First-principles data

Q: What does RPBE give for an isolated Cu adatom at the B-type step (triangular microfacet) on Ti(0001) (remark: the same calculation in r2SCAN+rVV10 missed its lab check on barriers)?
A: The upper-terrace diffusion barrier (hopping) is 0.041 eV, the step-edge diffusion barrier (hopping along the step's foot) is 0.249 eV, the step-down diffusion barrier via the hopping mechanism, relative to the upper-edge site is 0.702 eV, the Ehrlich–Schwöbel barrier via hopping (saddle-point energy at the step minus that on the terrace) is 0.619 eV, the activation energy for step descent via the exchange mechanism, starting at the upper edge is 0.387 eV and the E_ES (exchange), descent saddle relative to terrace saddle is 0.304 eV.

Q: What does r2SCAN+rVV10 give for an isolated W adatom at the B-type step (triangular microfacet) on Ir(111) (remark: this method missed its lab check on barriers; the search for paths was incomplete; the adatom is metastable, as it's lower once it enters or rearranges the surface; a saddle lies slightly off the traced path)?
A: The upper-terrace diffusion barrier (hopping) is 0.664 eV, the step-down diffusion barrier via the hopping mechanism, relative to the upper-edge site is 0.537 eV, the Ehrlich–Schwöbel barrier via hopping (saddle-point energy at the step minus that on the terrace) is 0.243 eV, the activation energy for step descent via the exchange mechanism, starting at the upper edge is 0.371 eV and the E_ES (exchange), descent saddle relative to terrace saddle is 0.077 eV.

Task: estimate the r2SCAN+rVV10 result for an isolated Ti adatom at the B-type step (triangular microfacet) on Ru(0001) (remark: this method missed its lab check on barriers; the program warned about an electronic state; the slab's magnetism may be an artefact).
Answer: upper-terrace diffusion barrier (hopping) 0.386 eV, step-down diffusion barrier via the hopping mechanism, relative to the upper-edge site 0.858 eV, Ehrlich–Schwöbel barrier via hopping (saddle-point energy at the step minus that on the terrace) 0.711 eV, activation energy for step descent via the exchange mechanism, starting at the upper edge 0.596 eV and E_ES (exchange), descent saddle relative to terrace saddle 0.450 eV

Task: estimate the r2SCAN+rVV10 result for an isolated Hf adatom at the B-type step (triangular microfacet) on Pd(111) (remark: this method missed its lab check on barriers; the adatom is metastable, as it's lower once it enters or rearranges the surface; the slab's magnetism may be an artefact).
Answer: upper-terrace diffusion barrier (hopping) 0.075 eV, step-edge diffusion barrier (hopping along the step's foot) 0.501 eV, step-down diffusion barrier via the hopping mechanism, relative to the upper-edge site 1.407 eV, Ehrlich–Schwöbel barrier via hopping (saddle-point energy at the step minus that on the terrace) 1.332 eV, activation energy for step descent via the exchange mechanism, starting at the upper edge 0.105 eV and E_ES (exchange), descent saddle relative to terrace saddle 0.029 eV

Q: What does PBEsol give for one W adatom at the A step of Hf(0001), the step with a square microfacet (remark: the same calculation in r2SCAN+rVV10 missed its lab check on barriers; the adatom is metastable, as it's lower once it enters or rearranges the surface; it may sink or react before it hops)?
A: The upper-terrace diffusion barrier (hopping) is 0.308 eV and the step-edge diffusion barrier (hopping along the step's foot) is 0.981 eV.